At the r2SCAN meta-GGA level, MnZrMg14 in Amm2 shows a mean Bader basin volume V_Bader of Mg of 17.3 Å³, a mean Bader basin volume V_Bader of Zr of 61.2 Å³ and a mean Bader basin volume V_Bader of Mn of 47.7 Å³. At the r2SCAN meta-GGA level, InZnCo2 in Pmmm shows a mean Bader basin volume V_Bader of Co of 13.3 Å³, a mean Bader basin volume V_Bader of Zn of 12.7 Å³ and a mean Bader basin volume V_Bader of In of 17.1 Å³. At the r2SCAN meta-GGA level, Mn2WTi in Fm-3m shows a mean Bader basin volume V_Bader of Ti of 9.0 Å³, a mean Bader basin volume V_Bader of W of 17.2 Å³ and a mean Bader basin volume V_Bader of Mn of 12.9 Å³. According to r2SCAN meta-GGA, IrPt3B2 in C2/m has a mean Bader basin volume V_Bader of Ir of 15.9 Å³, a mean Bader basin volume V_Bader of Pt of 16.7 Å³ and a mean Bader basin volume V_Bader of B of 5.8 Å³. According to r2SCAN meta-GGA, AmFr2B2O7 in C2/c has a mean Bader basin volume V_Bader of Fr of 39.7 Å³, a mean Bader basin volume V_Bader of Am of 14.2 Å³, a mean Bader basin volume V_Bader of B of 1.8 Å³ and a mean Bader basin volume V_Bader of O of 16.9 Å³. At the r2SCAN meta-GGA level, KNaRhF6 in P312 shows a mean Bader basin volume V_Bader of K of 20.5 Å³, a mean Bader basin volume V_Bader of Na of 8.3 Å³, a mean Bader basin volume V_Bader of Rh of 10.5 Å³ and a mean Bader basin volume V_Bader of F of 17.0 Å³. According to r2SCAN meta-GGA, Y2Pd2Si in C2/c has a mean Bader basin volume V_Bader of Y of 15.6 Å³, a mean Bader basin volume V_Bader of Pd of 22.9 Å³ and a mean Bader basin volume V_Bader of Si of 22.5 Å³. According to r2SCAN meta-GGA, HfNbFe2 in P4/mmm has a mean Bader basin volume V_Bader of Hf of 14.1 Å³, a mean Bader basin volume V_Bader of Nb of 14.6 Å³ and a mean Bader basin volume V_Bader of Fe of 15.7 Å³.